First-principles data

According to r²SCAN, the Cu–Lu complex (Cu_i–Lu_Hf) in baddeleyite-type HfO2 (charge state -2) has a Bader charge of one O atom 4.1 Å from the defect center of -1.36 e, a Bader charge of one O atom 5.5 Å from the defect center of -1.30 e, a Bader charge of one Hf atom 5.6 Å from the defect center of 2.63 e and a Bader charge of one Hf atom 5.9 Å from the defect center of 2.64 e.